[HSE06 on r2SCAN geometries] InGaZnO4 in a low-density amorphous state at 5.24 g/cm³, Ga atom (bonded to 4 O; 3.69 Å from the defect) at an O vacancy (charge 0; the missing O was bonded to 1 In and 2 Zn; nearest metals In at 1.7 Å, Zn at 1.7 Å, Zn at 2.9 Å, Ga at 3.1 Å and Ga at 3.3 Å) (remark: such values missed their lab check; a learned potential made the glass): NQCC C_Q for Ga-71 = 19.9 MHz